r²SCAN gives the neutral platinum vacancy (VPt) (site 2 of 4) in tetragonal Ca₂ScPt₇P₃ (I4̄m2, tetragonal) (26-atom cell) a mean outward shift of the defect site's first shell of neighbours of 0.018 Å and a largest shift of a host atom of 0.045 Å. GGA-PBEsol predicts that cubic MoMnFeGa (F4̄3m, cubic) has a lowest optical phonon at the zone centre (negative if imaginary) of 166.6 cm⁻¹. PET-OMAD-S (machine-learned potential) gives a neutral Ti vacancy in a sheet of ZrTi2Se6 (27-atom cell, from the pure elements) a formation energy of 4.89 eV. r²SCAN predicts that a neutral N interstitial in Ti2WGe2 (P4/mbm) (30-atom cell) has a largest shift of a host atom of 0.158 Å. HSE predicts that orthorhombic PbSnS₂(100) (Pmmn, orthorhombic) (4.1 Å film) has a calculated band gap of 2.15 eV. Experimentally, bulk PbSnS2 (Pnma) has an optical gap of 1.05 eV. SG4 predicts that orthorhombic MgHgZnS₃(010) (Imm2, orthorhombic) (8.0 Å film) (remark: doubtful: it includes the strain energy of another functional's geometry) has a surface energy of 0.38 J/m². BEEF-vdW gives tetragonal La₃Zn₂Al(110) (P4/mmm, tetragonal) (7.8 Å film) (remark: doubtful: it includes the strain energy of another functional's geometry) a surface energy of 0.86 J/m². SOGGA predicts that scandium on the zirconium site (ScZr) in tetragonal Hf₄ZrCu (P4/mmm, tetragonal) (1 in 4) (remark: doubtful: it includes the strain energy of another functional's geometry) has a substitution energy of 0.08 eV. r²SCAN+D3(BJ) predicts that monoclinic RbAgO₂(100) (C2/c, monoclinic) (13.1 Å film) has a calculated smallest direct gap of 1.169 eV. r²SCAN gives orthorhombic Fe₂Pt₃(100) (Fdd2, orthorhombic) (4.6 Å film) a mean distance to the nearest neighbour of 2.557 Å, a distance between the film's outermost nuclei of 2.779 Å and a shortest distance between two atoms of 2.546 Å. HSE predicts that trigonal LaRuSbO₆(112̄0) (P312, trigonal) (5.3 Å film) has an ionization energy of 6.70 eV. GGA-PBEsol gives Cu2HgGeSe2Te2 (Fmm2) a bulk modulus of 59 GPa. OFR2 gives silver on the iridium site (AgIr) (site 2 of 3) in orthorhombic W₂Ir₅Pt (Amm2, orthorhombic) (1 in 20) a density of states within about 0.4 eV of the Fermi level of 0.697 states/eV per atom. HISS gives vanadium on the germanium site in α-PbO2-type GeO₂ (1 in 8) (remark: doubtful) a calculated widest gap near the Fermi level of 4.029 eV. Experimentally, undoped GeO2 (rutile, P42/mnm) has a band gap of 4.68 eV. GGA-PBEsol gives cubic MgRuCoGe(110) (F4̄3m, cubic) (14.6 Å film) a work function of 4.30 eV. WC predicts that orthorhombic Sb₂OS₂(100) (Cmc2₁, orthorhombic) (3.9 Å film) (remark: doubtful: the cells may differ in a second way, such as a distortion that only some of them made, so their differences needn't come from the stated change) has an ionization energy of 5.55 eV.